DFT results

crystal, case, theory, remark, result
O vacancy with added F near the interface of amorphous HfO2 on monolayer WSe2, distance from interface 1 into the amorphous HfO2: 2.0 Å, r2SCAN+rVV10, one site in one model; the defect moves or rebonds away from this site; includes a wider rearrangement of the stack; a lower structure may be missing; not checked against measurements, "passivation reaction energy (negative if exothermic) exchanging atoms with F2 molecules (Fermi level at mid-gap of monolayer WSe2) -5.63 eV; passivation reaction energy (negative if exothermic) from HF, releasing 1/2 H2 (Fermi level at mid-gap of monolayer WSe2) -2.82 eV"
rebonded SB-stepped Si(001)-2×1 surface (otherwise bare), "reaction H* + H* → H2(g) (recombinative desorption) at two neighbouring rebonded atoms at a step's foot (Si-H and Ge-H), 4.73 nm² slab cell", transition-state theory on r2SCAN+rVV10, "this method missed its lab check on barriers; a structure isn't fully relaxed; the steps were kept buckled, though a level form with spins is lower in some methods", log10(k/s⁻¹) at 400 °C -0.1; log10(k/s⁻¹) at 600 °C 3.0; log10(k/s⁻¹) at 800 °C 5.0; log10(k/s⁻¹) at 1000 °C 6.4
α-quartz SiO2(10-10) with 7.6 vicinal silanols per nm², "Hf atom (in Cl3Hf; bonded to 3 Cl, and to 3 O of the surface) of the adsorbed product of the step O-H* + HfCl4 → O-HfCl3* + HCl, at a coverage of 0.76/nm²", r2SCAN+rVV10, the product may have lower forms, minimum Hf–Cl bond length 2.33 Å; longest Hf–Cl bond 2.42 Å; distance from Hf to the nearest surface O atom 1.94 Å; d_max(Hf–O_surf) 2.55 Å; height relative to the topmost heavy atom of the surface before adsorption 1.1 Å
W(110) with adsorbed SiO, -, optB88-vdW//rev-vdW-DF2, the same calculation in rev-vdW-DF2 missed its lab check, "ΔE_ads (negative for stable adsorption) -3.30 eV; formation energy relative to H2O(g), SiH4(g) and H2(g) -2.07 eV"
the product complex of the gas-phase ligand exchange Al(CH3CH(CH3)O)(CH3)2 + Si2H6 → AlH(CH3)2 + CH3CH(CH3)OSiH2SiH3, singlet, ωB97X-D3(BJ), -, entropy relative to the separated reactants at 298 K and 1 bar -198.3 J/(mol K); total Hirshfeld charge of the reactant 1 fragment 0.01 e
SiGe (F-43m) with B replacing 3.7% of the Ge atoms (8.7×10²⁰ cm⁻³), "periodically doped ordered alloy, neutral impurities, r2SCAN cell parameters from before doping, excluding SOC", DFT (r2SCAN), not checked against measurements, "band velocity at the Fermi surface normalized to the undoped band's (corrected for the dopant array's band folding) 0.99; fraction of spectral weight remaining in the unfolded band at the Fermi surface (FS) 99 %; relative B weight in the band's Fermi-surface states 1.8 %; band weight on replaced host atom (undoped, at FS) 2.2 %"
a-In-Zn-O (cation ratio In:Zn = 2:1), "In atom (bonded to 6 O; 2.59 Å from the defect) at interstitial H (charge -1; as a hydroxyl; nearest metals Zn at 2.5 Å, Zn at 2.6 Å, In at 2.6 Å, In at 2.6 Å and In at 2.8 Å)", LAK on r2SCAN geometries, "such values missed their lab check, which had only other elements; a learned potential made the glass; it may ionize in a larger cell; metals trap two of the electrons, and in HSE06 such forms are almost never as stable as charge +1; includes a lasting rearrangement of the glass", ¹¹⁵In quadrupole coupling C_Q (eQV_zz/h) -314 MHz
gas-phase oxygen transfer Ru(chd)(CO)2 + N2O → RuO(chd)(CO)2 + N2, "chd: 1,3-cyclohexadiene", PW6B95-D3(BJ)//ωB97X-D3(BJ), "the same calculation in ωB97M-V missed its lab check on transition metals' reaction enthalpies; a species has a lower, rearranged form", enthalpy of reaction at 298 K -99.2 kJ/mol